Computed values

Compound  Symmetry  Case  Functional  Remark  Result
Al(CH3CH(CH2)CH3)2 adsorbed on Al/Cu-terminated θ-CuAl2(101)  -  -  r2SCAN+rVV10//rev-vdW-DF2  the same calculation in rev-vdW-DF2 missed its lab check  formation energy referenced to solid Al and gas-phase CH4 and H2 4.59 eV
hexagonal niobium(III) nitride  P-6m2, #187  K diffusion by exchange with a vacancy, on Nb's site, paired with a vacancy of Nb  r2SCAN  a structure wasn't relaxed in its final electronic state  Bader charge on K in the most stable configuration 0.62 e; magnetic moment of K in the lowest-energy state 0 μB; defect relaxation volume in the ground state 1.5 Å^3; shortest K–N interatomic distance in the most stable configuration 2.34 Å; shortest K–Nb interatomic distance in the most stable configuration 2.85 Å
cyclopentadienyl detachment step on Hf–N-terminated HfN(100) (Hf(N(CH3)2)2(Cp)* → Hf(N(CH3)2)2* + (Cp)*)  -  -  RPBE//rev-vdW-DF2  this method puts whole depositions too far uphill  reaction energy with each species adsorbed separately 0.19 eV
otherwise hydrogen-saturated 2×1 germanium (001) surface  -  band of the symmetric Ge-B stretch of BH2 bonded to two Ge (one mode per cell) at the reacting site after the step B2H6(g) → BH3* + BH3(g) (at the two atoms of one dimer (bare Ge and bare Ge)), 2.6 nm² cell  PBEsol  the product may have lower forms  ω_harm 457 cm^-1